DFT results

[r2SCAN+rVV10] amorphous Zr38Nb33Hf29 oxide (remark: a learned potential made the glass): density (d) = 6.236 g cm⁻³, modulus of elasticity = 119 GPa, cation coordination number (mean) = 6.29, average bond length = 2.077 angstrom, per-atom formation energy = -3.39 eV atom⁻¹
[r2SCAN+rVV10] a-S₀.₆₁Sb₀.₂₁Si₀.₁₈ (remark: a learned potential made the glass): density (d) = 2.948 g cm⁻³, modulus of elasticity = 14.5 GPa, average atomic coordination = 2.59, average bond length = 2.315 angstrom, per-atom formation energy = -0.442 eV atom⁻¹
[r2SCAN+rVV10] amorphous Al47Si31Hf22 oxide (remark: a learned potential made the glass): density (d) = 4.458 g cm⁻³, modulus of elasticity = 119 GPa, cation coordination number (mean) = 4.75, average bond length = 1.846 angstrom, per-atom formation energy = -3.22 eV atom⁻¹
[r2SCAN+rVV10] a-Al₀.₇₂Sr₀.₁₇Si₀.₁₁O₁.₄₇ (remark: a learned potential made the glass): density (d) = 3.252 g cm⁻³, modulus of elasticity = 107 GPa, cation coordination number (mean) = 4.75, average bond length = 1.976 angstrom, per-atom formation energy = -3.23 eV atom⁻¹
[r2SCAN+rVV10] amorphous Ta50Pb31Hf19 oxide (remark: a learned potential made the glass): density (d) = 8.230 g cm⁻³, modulus of elasticity = 69.1 GPa, cation coordination number (mean) = 5.72, average bond length = 2.153 angstrom, per-atom formation energy = -2.83 eV atom⁻¹
[r2SCAN+rVV10] a-Zn₀.₇₇W₀.₁₄Ga₀.₀₉O₁.₃₃ (remark: a learned potential made the glass): density (d) = 5.957 g cm⁻³, modulus of elasticity = 76.1 GPa, cation coordination number (mean) = 4.41, average bond length = 1.955 angstrom, per-atom formation energy = -1.77 eV atom⁻¹
[r2SCAN+rVV10] a-Sn₀.₇₆Si₀.₂₄Ox (remark: a learned potential made the glass): density (d) = 5.426 g cm⁻³, modulus of elasticity = 102 GPa, cation coordination number (mean) = 5.36, average bond length = 1.988 angstrom, per-atom formation energy = -1.97 eV atom⁻¹
[r2SCAN+rVV10] a-Te₀.₆₄Sb₀.₃₆ (remark: a learned potential made the glass): density (d) = 5.869 g cm⁻³, modulus of elasticity = 20.4 GPa, per-atom formation energy = 0.0137 eV atom⁻¹
[r2SCAN+rVV10] amorphous Hf54Si24Al11Ti11 oxide (remark: a learned potential made the glass): density (d) = 6.403 g cm⁻³, modulus of elasticity = 117 GPa, cation coordination number (mean) = 5.42, average bond length = 1.970 angstrom, per-atom formation energy = -3.42 eV atom⁻¹
[r2SCAN] Fe₀.₇₃B₀.₂₂Nb₀.₀₅ metallic glass (remark: a learned potential made the glass): density (d) = 7.409 g cm⁻³, average atomic coordination = 12.2, average bond length = 2.483 angstrom, per-atom formation energy = 0.00991 eV atom⁻¹
[r2SCAN+rVV10] a-Se₀.₅₇As₀.₂Ge₀.₁₇Te₀.₀₆ (remark: a learned potential made the glass): density (d) = 4.382 g cm⁻³, modulus of elasticity = 15.8 GPa, average atomic coordination = 2.54, average bond length = 2.424 angstrom, per-atom formation energy = -0.106 eV atom⁻¹
[a learned potential] amorphous lanthanum silicon oxynitride (Si/(La+Si) = 0.49, N/(N+O) = 0.4): mass per unit volume = 4.926 g cm⁻³, atomic number density = 68.23 atoms/nm³, mean coordination number (CN) of cations = 5.565